Simulation summary

Crystal  System  Method  Remark  Result
Al at the Ir(111)/TiN(111) coincidence interface with N-terminated TiN  substituting on the most open Ir site, one solute atom per 1.02 nm², matched at 16:13 surface cells, rotated by 13.9°, TiN strained by 0.8% and 0.8%  r2SCAN  not checked against measurements; an idealized interface, with no sites tried inside the TiN  solute segregation energy, referenced to a substitutional site in bulk Ir (negative values favour segregation) -0.12 eV
Cl at the Σ5 (001) twist grain boundary in fcc Ir  substituting on the most open Ir site, one solute atom per 0.74 nm²  r2SCAN  this method missed its lab check  solute segregation energy, referenced to a substitutional site in bulk Ir (negative values favour segregation) -1.60 eV
Th at the Ir(111)/TaN(0001) coincidence interface with Ta-terminated WC-type TaN  one impurity atom per 1.02 nm², near-coincidence match of 16:13 surface cells, in-plane rotation 13.9°, misfit accommodated by straining TaN 2.7% and 2.7%  r2SCAN  not checked against measurements; an idealized interface, with no sites tried inside the TaN  min E$_{seg}$ vs. substitutional solute in bulk Ir (E$_{seg}$ < 0: segregation favored) -0.65 eV